| Crystal | Space group | Case | Theory | Remark | Result |
|---|---|---|---|---|---|
| BiAg₅Pd₆ | No. 65 | (010) surface plane, d_slab = 6.2 Å | r2SCAN+rVV10 | doubtful | electronic DOS in a window of about ±0.2 eV centered on the Fermi energy 0.267 states/eV per atom |
| Mg2AsN3 | Cmc21 | Se substituting for N (next to 1 As), 1 in 24 | LDA | - | computed largest spacing between adjacent energy levels near the Fermi level 1.647 eV; computed energy gap between occupied and unoccupied states 0.049 eV |
| Zn₃Mg₂S₄Se | No. 8 | neutral sulfur vacancy (VS) (site 4 of 4), 30-site supercell | PBEsol | doubtful: it relaxed to a cell whose proportions differ from the given one's by over 8% | computed largest spacing between adjacent energy levels near the Fermi level 1.886 eV; computed energy gap between occupied and unoccupied states 1.886 eV |
| Li₃Mg | No. 221 | aluminum on the lithium site (AlLi), on 1 of 24 sublattice sites | LDA | - | electronic DOS in a window of about ±0.4 eV centered on the Fermi energy 0.408 states/eV per atom |
| InGeTe₃ | No. 162 | - | HSE06 | - | computed energy band gap 0.92 eV |
| NiCo₂ScC | No. 123 | - | LDA | - | electronic DOS in a window of about ±0.4 eV centered on the Fermi energy 0.684 states/eV per atom |
| ScCoCuSn | F-43m | neutral Sn-on-Sc antisite, 32-atom cell | r2SCAN | doubtful: the cells may differ in a second way, such as a distortion that only some of them made, so their differences needn't come from the stated change | electronic DOS in a window of about ±0.4 eV centered on the Fermi energy 0.625 states/eV per atom |
| Al₃Ru | No. 136 | boron on the aluminum site (BAl) (9-fold site), on 1 of 24 sublattice sites | PET-OMat-S (machine-learned potential) | - | substitution energy 2.03 eV |
| HfPd14Ag | P4/mmm | neutral Pd vacancy (site 5 of 5), 32-atom cell | vdW-DF-cx | - | electronic DOS in a window of about ±0.4 eV centered on the Fermi energy 1.140 states/eV per atom |
| scheelite NbGdO₄ | - | (101) surface plane, d_slab = 9.4 Å | PBEsol | - | net magnetization 1.17 μB/atom |
| ZrPt2S2Te4 | P3m1 | neutral Te-on-Zr antisite, 36-atom cell | vdW-DF2 | - | electronic DOS in a window of about ±0.4 eV centered on the Fermi energy 0.390 states/eV per atom |
| Bi₂S₂Se | No. 71 | (010) surface plane, d_slab = 13.8 Å | rev-vdW-DF2 | - | VBM depth below vacuum 5.47 eV |